First-principles data

Formula & Case & Theory & Remark & Initial-state Ga 1s binding-energy shift (relative to its element's mean in the defect-free film) [eV] & Initial-state Ga 1s binding-energy shift (relative to the same atom without the defect) [eV] \\
\hline
low-density a-InGaZnO$_{4}$ (ρ = 4.75 g/cm³) & Ga atom (bonded to 4 O; 2.32 Å from the defect) at interstitial H (charge -1; as a hydroxyl; nearest metals Zn at 2.3 Å, Ga at 2.3 Å, In at 2.6 Å, In at 2.8 Å and In at 2.8 Å) & DFT (r2SCAN) & not checked against measurements; a learned potential made the glass; it may ionize in a larger cell; metals trap two of the electrons, and in HSE06 such forms are almost never as stable as charge +1; includes a lasting rearrangement of the glass; without the cell's charged background, about 0.2 eV higher per unit of positive charge; with the core hole its sign may differ & -0.14 & -0.07 \\